Calculated properties

| Formula | Symmetry | System | Functional | Remark | Result | lab value |
|---|---|---|---|---|---|---|
| CdHgTe₂ | Cm, monoclinic | conduction electrons | r2SCAN with spin–orbit coupling | The undoped crystal's own electrons and holes change the coefficient by 10 μV/K or more up to 10¹⁸ per cm³ at 600 K and up to 10¹⁸ at 900 K, and the second set's often at heavier doping and lower temperature too. Those values hang on the gap, and on giving electrons and holes the same relaxation time. r2SCAN usually makes a gap too narrow. HSE06 gives these bands a gap of 0.45 eV | Seebeck coefficient α for a doping density of 1e+18/cm³ at 600 K -125 μV K⁻¹; Seebeck coefficient α for a doping density of 1e+19/cm³ at 600 K -77 μV K⁻¹ | - |
| InAuPr | P-62m, hexagonal | - | r²SCAN | - | Drude plasma frequency in the a direction 2.1 eV; c-axis plasma frequency 4.4 eV | - |
| Nd₄O₄Se₃ | Amm2, orthorhombic | at 600 K | r²SCAN | - | frequency below which phonons contribute 50% of κ_L in 100 nm grains 67 cm^-1; frequency below which phonons contribute 90% of κ_L in 100 nm grains 361 cm^-1 | - |
| anhydrous chrome alum | P-3, trigonal | - | r2SCAN+U | - | cell volume per atom 13.2 Å³/atom | - |
| AlGeO₃ | P-31m, trigonal | - | r²SCAN | - | ε_s 7.9 | - |
| Ca6HfS8 | Fm-3m | - | r²SCAN | without LO-TO splitting | highest phonon wavenumber at q = 0 (without LO–TO splitting) 309 cm^-1 | - |
| RuCa₂H₆ | Fm-3m, cubic | - | r²SCAN | - | electronic contribution to the dielectric constant 4.31; ε_ion 6.58; index of refraction 2.08; double refraction 0.000; sub-gap reflectivity R 0.122; electronic polarizability 11.6 Å³ per formula unit | - |
| CsAu(NH3) | C2/c | holes | HSE06 with spin–orbit coupling | - | largest ratio of power factor to scattering time at 300 K 7.1 ×10¹⁰ W/(m K² s); largest ratio of power factor to scattering time at 600 K 13 ×10¹⁰ W/(m K² s); largest ratio of power factor to scattering time at 900 K 18 ×10¹⁰ W/(m K² s) | - |
| gadolinium oxide chloride | P4/nmm, tetragonal | - | r²SCAN | - | Gd c-axis RMS displacement at 298 K 0.081 Å; square root of the mean-square displacement (MSD) of Gd along an axis normal to c at 298 K 0.071 Å; O c-axis RMS displacement at 298 K 0.094 Å; square root of the mean-square displacement (MSD) of O along an axis normal to c at 298 K 0.073 Å; Cl c-axis RMS displacement at 298 K 0.098 Å; square root of the mean-square displacement (MSD) of Cl along an axis normal to c at 298 K 0.113 Å | - |
| Sc₅CCl₈ | C2/m, monoclinic | - | r²SCAN | - | nearest-neighbour bond length d(Sc–C) 2.22 Å; nearest-neighbour bond length d(Sc–Cl) 2.54 Å | - |
| BiYO₄ | I4₁/a, tetragonal | hole carriers | r2SCAN with spin–orbit coupling | The undoped crystal's own electrons and holes change the coefficient by 10 μV/K or more up to 10¹⁸ per cm³ at 900 K, and the second set's often at heavier doping and lower temperature too. Those values hang on the gap, and on giving electrons and holes the same relaxation time. r2SCAN usually makes a gap too narrow. HSE06 gives these bands a gap of 2.52 eV | Seebeck coefficient α for a doping density of 1e+18/cm³ at 600 K 872 μV K⁻¹; Seebeck coefficient α for a doping density of 1e+19/cm³ at 600 K 674 μV K⁻¹; Seebeck coefficient α for a doping density of 1e+20/cm³ at 600 K 475 μV K⁻¹; Seebeck coefficient α for a doping density of 1e+21/cm³ at 600 K 277 μV K⁻¹ | - |
| Sr(OH)2·H2O | Pmc21 | electrons | r2SCAN with spin–orbit coupling | - | Seebeck coefficient α for a doping density of 1e+18/cm³ at 600 K -495 μV K⁻¹; Seebeck coefficient α for a doping density of 1e+19/cm³ at 600 K -300 μV K⁻¹; Seebeck coefficient α for a doping density of 1e+20/cm³ at 600 K -126 μV K⁻¹ | - |
| RuMg₂H₆ | Fm-3m, cubic | - | HSE | - | electronic contribution to the dielectric constant 4.75; index of refraction 2.18; double refraction 0.000; sub-gap reflectivity R 0.137; electronic polarizability 9.55 Å³ per formula unit | - |
| InGeO₃ | C2/c, monoclinic | - | r²SCAN | has imaginary modes | wavenumber of the most imaginary phonon mode -34 cm^-1; max. phonon frequency 874 cm^-1; ω_LO,max at Γ 858 cm^-1 | - |
| brannerite-type manganese(II) metavanadate | C2/m, monoclinic | - | HSE | - | electronic contribution to the dielectric constant 5.39; index of refraction 2.32; double refraction 0.251; sub-gap reflectivity R 0.158; electronic polarizability 14.4 Å³ per formula unit | - |
| Hf₂SeS₃ | P-3m1, trigonal | - | r2SCAN+rVV10 and r2SCAN | - | average energy of the polar longitudinal-optic modes 32 meV | - |
| Al₂Y₆O | Fm-3m, cubic | - | r²SCAN | - | Y-projected mean phonon frequency 118 cm^-1; Al-projected mean phonon frequency 186 cm^-1; O-projected mean phonon frequency 323 cm^-1 | - |
| FeSn(BO3)2 | P-1 | - | r2SCAN+U | - | B a-axis RMS displacement at 298 K 0.065 Å; rms vibrational amplitude of B in the b direction at 298 K 0.065 Å; B c-axis RMS displacement at 298 K 0.074 Å; O a-axis RMS displacement at 298 K 0.070 Å; rms vibrational amplitude of O in the b direction at 298 K 0.070 Å; O c-axis RMS displacement at 298 K 0.083 Å | - |
| CuMnSbO6 | P42nm | - | r2SCAN+U | - | ΔE_hull 22 meV atom⁻¹; mass density 6.09 g cm⁻³; E_form (SOC) -1.411 eV/atom | - |
| gadolinium orthosilicate | P2₁/c, monoclinic | - | GGA-PBEsol | - | ε_s 15.9 | - |
| cinnabar (mercury(II) sulfide) | P3₂21, trigonal | S 2p level, reference: 2H-TaS2, in space group 194 | r²SCAN | - | E_B measured from E_VBM 160.84 eV; core-level shift 0.03 eV; initial-state shift -0.19 eV; final-state screening contribution to the chemical shift 0.23 eV | - |
| strontium dinitrate | Pa-3, cubic | - | r²SCAN | - | electronic contribution to the dielectric constant 2.47; ε_ion 3.16; index of refraction 1.57; double refraction 0.000; sub-gap reflectivity R 0.050; electronic polarizability 9.21 Å³ per formula unit | electronic permittivity 2.46, refractive index 1.5878 (cubic, at 589 nm) |
| Mg₂Ba₂B₂TeO₁₀ | Cmce, orthorhombic | - | r²SCAN | - | Ba a-axis RMS displacement at 298 K 0.090 Å; rms vibrational amplitude of Ba in the b direction at 298 K 0.085 Å; Ba c-axis RMS displacement at 298 K 0.071 Å; Mg a-axis RMS displacement at 298 K 0.084 Å; rms vibrational amplitude of Mg in the b direction at 298 K 0.071 Å; Mg c-axis RMS displacement at 298 K 0.091 Å | - |
| Ag₂GeS₃ | Cc, monoclinic | - | r2SCAN with spin–orbit coupling | The undoped crystal's own electrons and holes change the coefficient by 10 μV/K or more up to 10¹⁹ per cm³ at 900 K, and the second set's often at heavier doping and lower temperature too. Those values, of which some even have their sign reversed, hang on the gap, and on giving electrons and holes the same relaxation time. r2SCAN usually makes a gap too narrow. HSE06 gives these bands a gap of 1.54 eV | undoped Seebeck coefficient at 600 K -583 μV K⁻¹; undoped Seebeck coefficient at 900 K -397 μV K⁻¹ | - |
| CrSiSe₃ | R-3, rhombohedral | at 300 K | r2SCAN+rVV10 | - | lattice thermal conductivity 18 W/m-K; isotopically pure lattice thermal conductivity 18 W/m-K; lattice thermal conductivity at a grain size of 100 nm 7.9 W/m-K; phonon thermal diffusivity 10 mm²/s; volumetric specific heat at constant volume 1.70 MJ/(m³ K); heat-capacity-weighted anharmonic linewidth-to-frequency ratio in percent 0.56 | - |
| Zn₂SrBaO₂Te₂ | P3m1, trigonal | - | r²SCAN | - | rms atomic displacement of barium per Cartesian direction at 0 K 0.039 Å; rms atomic displacement of strontium per Cartesian direction at 0 K 0.044 Å; rms atomic displacement of zinc per Cartesian direction at 0 K 0.048 Å; rms atomic displacement of oxygen per Cartesian direction at 0 K 0.062 Å; rms atomic displacement of tellurium per Cartesian direction at 0 K 0.039 Å | - |
| AlSr₂O₄ | I4/mmm, tetragonal | - | r²SCAN | - | rms atomic displacement of strontium per Cartesian direction at 298 K 0.075 Å; rms atomic displacement of aluminum per Cartesian direction at 298 K 0.066 Å; rms atomic displacement of oxygen per Cartesian direction at 298 K 0.083 Å | - |
| VSbF5 | C2/c | - | r2SCAN+U | has imaginary modes | wavenumber of the most imaginary phonon mode -33 cm^-1; max. phonon frequency 576 cm^-1; ω_LO,max at Γ 576 cm^-1 | - |
| ReCaBa₂O₆ | P-1, triclinic | - | r²SCAN | has imaginary modes | wavenumber of the most imaginary phonon mode -261 cm^-1 | - |
| Ru₄MgSr₁₀O₂₀ | I4/m, tetragonal | - | r²SCAN | - | max. phonon frequency 933 cm^-1; ω_LO,max at Γ 933 cm^-1; average phonon wavenumber 298 cm^-1; Debye temperature from the first moment of the phonon density of states 572 K; widest phononic band gap 18 cm^-1; zero-point energy 55.5 meV atom⁻¹ | - |
| B2 CdYb | - | - | r²SCAN | - | rms atomic displacement of ytterbium per Cartesian direction at 0 K 0.038 Å; rms atomic displacement of cadmium per Cartesian direction at 0 K 0.046 Å | - |
| orthorhombic molybdenum digermanide | - | at 600 K | r²SCAN | - | percentage ratio of third-order to harmonic forces under classical thermal sampling 17; four-phonon percentage of the total scattering rate of heat-carrying phonons 10; coherences' conductivity κ_C as a percentage of total lattice thermal conductivity 4 | - |